* Pb3S2Se in Immm, no. 71, under uniaxial strain of +1.5% in the [100] direction: PBEsol (remark: without LO-TO splitting) highest-frequency Γ mode without LO–TO splitting 200 1/cm
* rhombohedral KNbO3 in R3m, at 4 GPa: PBEsol cell parameter a 5.609 angstrom, lattice constant c 6.880 angstrom, density ρ 4.784 g/cm^3, average nearest-neighbor distance 2.075 angstrom, shortest bond length from Nb to its first coordination sphere 1.908 angstrom, longest Nb–X distance (X = first-shell neighbor) 2.067 angstrom [experiment: KNbO3 (Amm2) at ambient pressure: density 4.59 g/cm³ (298 K)]
* FeCoSi6P6 in P2_1, no. 4: PBE cell parameter a 5.927 angstrom, unit-cell edge length b 5.741 angstrom, lattice constant c 12.83 angstrom, cell angle beta (conventional cell) 90.10 deg
* wurtzite CuCl in P63mc: HSE06 calculated E_g 2.4 eV [experiment: CuCl (F-43m): band gap 3.4 eV (direct)]